Computed values

When a Zn atom (with a share of the trapped electrons; neighbours O at 1.95, 1.96 and 2.10 Å; nearest metal In at 2.49 Å; 3.08 Å from the defect) at interstitial H (charge -1; as a hydroxyl; nearest metals Ga at 2.3 Å, Zn at 2.5 Å, Zn at 2.6 Å, In at 3.0 Å and Zn at 3.1 Å) in a-InGaZnO₄ obtained at a quenching rate of 3 K ps⁻¹ is calculated with HSE06 on r2SCAN geometries (remark: such values missed their lab check; a learned potential made the glass; it may ionize in a larger cell; metals trap two of the electrons, and in HSE06 such forms are almost never as stable as charge +1), the zinc-67 quadrupolar coupling C_Q is 22.6 MHz and the quadrupolar asymmetry parameter ηQ is 0.61.